Task: estimate the r²SCAN result for Mg2SnAs2Se (space group I-4m2).
Answer: ΔE_f -0.75 eV per atom